First-principles data

intermetallic Sr$_{8}$Rh$_{5}$ [#221] was studied in GGA-PBEsol, where its density of states within about 0.4 eV of the Fermi level equals 0.640 states/eV per atom. Within DFT-LDA, Au incorporated on the Co sublattice (site 1 of 2) in intermetallic MgCo$_{6}$Zn$_{6}$ [#12] (1 in 12) is found to have a density of states within about 0.4 eV of the Fermi level of 0.869 states/eV per atom, a spin polarisation near the Fermi level of -53.49 %, a net spin moment of the cell of 12.82 μB and a largest spin moment on one atom of 1.340 μB. Within r2SCAN+SOC, Ti incorporated on the Sc sublattice in intermetallic ScHf$_{2}$Pt$_{2}$ [#127] (1 in 6) is found to have a density of states within about 0.4 eV of the Fermi level of 0.869 states/eV per atom. A neutral Ta-site vacancy (8-fold site) in intermetallic Ta$_{3}$WRu$_{2}$ [#123] (24-atom cell) was studied in r2SCAN meta-GGA, where its density of states within about 0.4 eV of the Fermi level equals 0.420 states/eV per atom. A neutral Mo antisite on the W site (next to 3 As and 4 P) in ordered W$_{0.5}$Mo$_{0.5}$P$_{1.25}$As$_{0.75}$ [#8] (36-atom cell) was studied in GGA-PBEsol, where its density of states within about 0.4 eV of the Fermi level equals 0.217 states/eV per atom. A neutral Zr-site vacancy in ZrTi$_{2}$N$_{3}$ (zirconium titanium nitride) [#164] (48-atom cell) was studied in HSE06 hybrid DFT, where its density of states within about 0.4 eV of the Fermi level equals 0.296 states/eV per atom. Within HSE06 hybrid DFT, a neutral Ge interstitial in Mn2CrGeS6 [R3] (30-atom cell) is found to have a density of states within about 0.4 eV of the Fermi level of 0.166 states/eV per atom, a spin polarisation near the Fermi level of 33.15 %, a net spin moment of the cell of 29.43 μB and a largest spin moment on one atom of 3.939 μB. Within GGA-PBEsol, a neutral Cu-site vacancy in intermetallic Pt$_{2}$CuAl [#139] (32-atom cell) is found to have a density of states within about 0.4 eV of the Fermi level of 0.279 states/eV per atom. A neutral Sn vacancy in CaLa2CSn [P4/mmm] (30-atom cell) was studied in r2SCAN meta-GGA, where its density of states within about 0.4 eV of the Fermi level equals 0.388 states/eV per atom. Within HSE06+D3(BJ), Cl incorporated on the Se sublattice (site 4 of 5) in Zr$_{2}$Pt$_{3}$Se$_{10}$ (zirconium platinum selenide) [#164] (1 in 30) is found to have a density of states within about 0.4 eV of the Fermi level of 0.142 states/eV per atom. Within r2SCAN+SOC, Pb incorporated on the Ca sublattice in CaYSe$_{2}$ (calcium yttrium selenide) [#123] (1 in 8) is found to have a density of states within about 0.4 eV of the Fermi level of 0.337 states/eV per atom. A neutral W antisite on the Ru site (site 1 of 4) in intermetallic Ta$_{2}$WRu$_{9}$ [#123] (48-atom cell) was studied in r2SCAN meta-GGA, where its density of states within about 0.4 eV of the Fermi level equals 0.978 states/eV per atom. Within GGA-PBEsol, Ag incorporated on the Pd sublattice (site 2 of 3) in intermetallic Mg$_{2}$Pd$_{3}$Sn$_{2}$ [#160] (1 in 12) is found to have a density of states within about 0.4 eV of the Fermi level of 0.376 states/eV per atom. Within r2SCAN meta-GGA, Al incorporated on the Ni sublattice (site 3 of 3) in intermetallic NbNi$_{7}$ [#187] (1 in 21) is found to have a density of states within about 0.4 eV of the Fermi level of 1.073 states/eV per atom. Ti incorporated on the Ru sublattice in fcc RuH (1 in 16) was studied in HSE12, where its density of states within about 0.4 eV of the Fermi level equals 0.385 states/eV per atom. In substituting for Al (site 1 of 2) in W3Mo3Al2 [Pmm2] (1 in 8) was studied in r2SCAN meta-GGA, where its density of states within about 0.4 eV of the Fermi level equals 0.404 states/eV per atom. Within GGA-PBEsol, Ga incorporated on the Ge sublattice (site 2 of 3) in Ca$_{2}$Cu$_{3}$AlGe$_{4}$ (calcium copper aluminum germanide) [#115] (5% Ga) is found to have a density of states within about 0.4 eV of the Fermi level of 0.271 states/eV per atom. Within HISS, a neutral Al antisite on the Ti site in Ti$_{2}$MnPt$_{2}$PdAl$_{2}$ [#115] (32-atom cell) is found to have a density of states within about 0.4 eV of the Fermi level of 0.274 states/eV per atom. Ta incorporated on the Nb sublattice in Ba$_{2}$FeNbO$_{6}$ (barium iron niobium oxide) [#123] (1 in 4) was studied in r2SCAN meta-GGA (remark: not the ground state), where its density of states within about 0.4 eV of the Fermi level equals 0.137 states/eV per atom, its spin polarisation near the Fermi level equals -55.38 %, its net spin moment of the cell equals 19.01 μB and its largest spin moment on one atom equals 3.929 μB. Within GGA-PBEsol, neutral interstitial H in intermetallic HfNiAl$_{5}$ [#123] (28-atom cell) is found to have a density of states within about 0.4 eV of the Fermi level of 0.341 states/eV per atom. Within WC, intermetallic CaNi$_{2}$In$_{2}$ [#139] is found to have a density of states within about 0.4 eV of the Fermi level of 0.649 states/eV per atom. In incorporated on the Ga sublattice (4-fold site) in Ba$_{2}$CuGa$_{3}$Ge$_{4}$ (barium copper gallium germanide) [#21] (1 in 9) was studied in r2SCAN meta-GGA, where its density of states within about 0.4 eV of the Fermi level equals 0.279 states/eV per atom. Cl incorporated on the S sublattice (site 4 of 4) in Zr$_{2}$TiVS$_{8}$ (zirconium titanium vanadium sulfide) [#10] (1 in 16) was studied in rVV10, where its density of states within about 0.4 eV of the Fermi level equals 0.289 states/eV per atom, its spin polarisation near the Fermi level equals 75.43 %, its net spin moment of the cell equals 3 μB and its largest spin moment on one atom equals 1.512 μB. Within HSE06 hybrid DFT, a neutral Nb antisite on the Ti site (site 1 of 3) in NbTi$_{5}$Si$_{6}$ (niobium titanium silicide) [#71] (24-atom cell) is found to have a density of states within about 0.4 eV of the Fermi level of 0.410 states/eV per atom. Sb substituting for Si in SrPt3Si2 [P6/mmm] (16.7% Sb) was studied in r2SCAN meta-GGA, where its density of states within about 0.4 eV of the Fermi level equals 0.461 states/eV per atom. A neutral Ag antisite on the Ir site in intermetallic La$_{2}$IrAgZn [#2] (30-atom cell) was studied in HSE06 hybrid DFT, where its density of states within about 0.4 eV of the Fermi level equals 0.582 states/eV per atom. Within r2SCAN meta-GGA, a neutral Ta vacancy in TaPt2 [Immm] (27-atom cell) is found to have a density of states within about 0.4 eV of the Fermi level of 0.521 states/eV per atom. Within vdW-DF3-opt2, SnSTe [#11] is found to have a density of states within about 0.4 eV of the Fermi level of 0.304 states/eV per atom. A neutral W vacancy (6-fold site) in V8W5 [R-3m] (52-atom cell) was studied in r2SCAN+SOC, where its density of states within about 0.4 eV of the Fermi level equals 0.882 states/eV per atom. C substituting for N (site 4 of 4) in TiMo7N8 [P-6m2] (12.5% C) was studied in WC, where its density of states within about 0.4 eV of the Fermi level equals 0.453 states/eV per atom. Sn incorporated on the Ir sublattice in Ca$_{5}$Ir$_{3}$O$_{12}$ (calcium iridium oxide) [#189] (1 in 6) was studied in HSEsol, where its density of states within about 0.4 eV of the Fermi level equals 0.206 states/eV per atom. L12 NbAl$_{3}$ was studied in N12-SX, where its density of states within about 0.4 eV of the Fermi level equals 0.395 states/eV per atom.